Computed values

r²SCAN run on Mg3Ni4Ge4 (Immm) finished: resistivity times mean free path along worst axis = 18.4 ×10⁻¹⁶ Ω m²